the study of a defect (r2SCAN, against HSE06's band edges) run on clinoenstatite (MgSiO3), silver at an interstitial site (Ag_i) finished: E_f(defect) at E_F = (E_V + E_C)/2 for the most favorable chemical potentials = 4.08 eV, formation energy of the interstitial with the Fermi level at midgap, referenced to the pure element = 4.08 eV
the study of a defect (r2SCAN+rVV10, against HSE06's band edges) run on HgCu2SiTe3S (space group Cm), silver at an interstitial site (Ag_i) finished: E_f(defect) at E_F = (E_V + E_C)/2 for the most favorable chemical potentials = 0.91 eV, formation energy of the interstitial with the Fermi level at midgap, referenced to the pure element = 0.86 eV
the study of a defect (r2SCAN+rVV10, against HSE06's band edges) run on Ag2HgSnTeS3 (space group Cm), interstitial F finished: E_f(defect) at E_F = (E_V + E_C)/2 for the most favorable chemical potentials = 0.73 eV, formation energy of the interstitial with the Fermi level at midgap, referenced to the pure element = -2.41 eV
the study of a defect (r2SCAN+rVV10, against HSE06's band edges) run on ordered ZnTe0.75Se0.25 (space group P-43m), sodium at an interstitial site (Na_i) finished: E_f(defect) at E_F = (E_V + E_C)/2 for the most favorable chemical potentials = 0.66 eV, formation energy of the interstitial with the Fermi level at midgap, referenced to the pure element = -0.47 eV
the study of a defect (r2SCAN+rVV10, against HSE06's band edges) run on SnIn6Br8 (space group R-3), cadmium on the indium site (Cd_In) finished: E_f(defect) at E_F = (E_V + E_C)/2 for the most favorable chemical potentials = 0.77 eV
the study of a defect (r2SCAN, against HSE06's band edges) run on MgO (space group Fm-3m), nitrogen at an interstitial site (N_i) finished: E_f(defect) at E_F = (E_V + E_C)/2 for the most favorable chemical potentials = 7.40 eV, formation energy of the interstitial with the Fermi level at midgap, referenced to the pure element = 6.37 eV
the study of a defect (r2SCAN+rVV10, against HSE06's band edges) run on InMg2AgSe4 (space group Cm), oxygen on the selenium site (O_Se) finished: E_f(defect) at E_F = (E_V + E_C)/2 for the most favorable chemical potentials = 1.26 eV
the study of a defect (r2SCAN, against HSE06's band edges, with one trapped carrier's self-interaction removed) run on Bi2(SeO3)2(SeO4) (space group C2/c), P on Se's site finished: E_f(defect) at E_F = (E_V + E_C)/2 for the most favorable chemical potentials = -0.49 eV